Simulation summary

| compound | functional | d_min(adatom–Ta) at the lowest-energy adsorption site [Å] | adatom height at the lowest-energy site, relative to the outermost atom of the clean surface [Å] | net atomic charge from Bader analysis at the most stable site [e] | absolute value of the Hirshfeld-projected spin moment on the adatom, most stable site [μB] |
|---|---|---|---|---|---|
| adsorbed Al monomer on Ta(110) stretched biaxially by 1.5% | r²SCAN+rVV10 | 2.61 | 1.82 | 0.14 | 0.00 |